Calculated properties

Compound	System	Method	Ge-O distance (bond to the leaving group) [Å]
GeH(SiH3)2-OH in an aqueous medium	before reaction begins at the bond denoted by the dash	B3LYP-D4/C-PCM	1.845